compound; symmetry; system; method; remark; result; measured
tetragonal rutile stannic oxide; -; neutral Sn vacancy (VSn), supercell of 24 atoms, under oxygen-rich conditions; DFT-PBE; doubtful; formation energy 6.72 eV; -
MgZnSe2 (11-20) surface; #156; slab thickness = 8.2 Å; HSE06@PBE; -; calculated smallest valence-to-conduction band gap at the same k-point 3.384 eV; -
w-boron nitride (10-10) surface; -; slab thickness = 19.9 Å; DFT-PBE; -; "average nearest-neighbour interatomic distance 1.538 Å; z_max − z_min of the slab's atomic positions 18.32 Å; shortest interatomic distance d_min 1.393 Å"; -
CsCNS (100) surface; #62; slab thickness = 15.9 Å; DFT (LDA); doubtful: it includes the strain energy of another functional's geometry; γ_surf 0.19 J/m^2; -
TiSnSe4; #164; -; r2SCAN+rVV10; -; electronic DOS in a window of about ±0.4 eV centered on the Fermi energy 0.163 states/eV per atom; -
Pb4TeSe3; #221; neutral Cu in an interstitial position (Cu_{i}), simulation box of 32 atoms; DFT-PBEsol; -; displacement d_max of the most displaced host atom 0.380 Å; -
MnIrGe2; #191; -; RPBE; doubtful: it includes the strain energy of another functional's geometry; E_form -0.03 eV atom⁻¹; -
niobium diarsenide (NbAs2); #12; (100) face, slab thickness = 8.1 Å; DFT-PBE; -; electronic DOS in a window of about ±0.2 eV centered on the Fermi energy 0.470 states/eV per atom; -
AlBP2; P-4m2; -; DFT-r2SCAN; doubtful: the cell and its end members may not have kept one structure; ΔH_mix relative to BP (F-43m) and AlP (F-43m) 278.7 meV atom⁻¹; -
GaAlNP (11-20) surface; #156; slab thickness = 5.2 Å; RPBE; doubtful: it includes the strain energy of another functional's geometry; γ_surf 0.42 J/m^2; -
Co2NiSi6; P-3m1; neutral Si vacancy (next to 4 Co), 36-atom cell; DFT-PBEsol; -; electronic DOS in a window of about ±0.4 eV centered on the Fermi energy 0.297 states/eV per atom; -
In2PAs; R3m; (11-20) surface, 8.6 Å film; DFT-HSE06; -; calculated smallest valence-to-conduction band gap at the same k-point 1.618 eV; -
Y2Ni2Ge; Immm; (100) surface, 4.1 Å film; DFT-r2SCAN; -; electronic DOS in a window of about ±0.2 eV centered on the Fermi energy 0.738 states/eV per atom; -
GaAlPSb; R3m; -; rSCAN; -; conduction-band effective mass 0.31 m_0; -
HZO (HfZrO4); #7; (010) face, slab thickness = 5.0 Å; DFT-PBEsol; -; electron affinity (EA) 3.84 eV; -
CoAgAl2 (110) surface; #123; slab thickness = 4.0 Å; DFT (LDA); doubtful; spin polarization P close to the Fermi level -5.63 %; -
zirconium titanate (ZrTiO4); #12; (100) face, slab thickness = 5.1 Å; DFT-PBEsol; -; ionization energy 5.95 eV; -
hexagonal GaTe; P63/mmc; sheet, 1 layer; r2SCAN+D3(BJ); -; ionization energy 5.57 eV; GaTe (C2/m): ionisation energy = 4.95 eV
Ta2Co (101) surface; #140; slab thickness = 9.5 Å; DFT (LDA); doubtful: it includes the strain energy of another functional's geometry; γ_surf 3.43 J/m^2; -
KHg2 (110) surface; #74; slab thickness = 6.5 Å; DFT-PBEsol; doubtful; work function φ 2.84 eV; -
Ta3Nb2WC6; #189; -; PET-OMat-S (machine-learned potential); -; E_form -0.20 eV atom⁻¹; -
Zn4S3Se (11-20) surface; #156; slab thickness = 9.6 Å; revPBE; -; electron affinity (EA) 3.38 eV; -
LiO4I; I41/a; sheet, 2 layers; PBEsol+D3(BJ); -; ionization energy 8.32 eV; -
TiTaCo3Al3; P-4m2; neutral Ti-on-Al antisite (next to 4 Al, 4 Co and 4 Ta), 32-atom cell, from the pure elements; MACE-MPA-0 (machine-learned potential); -; formation energy 0.46 eV; -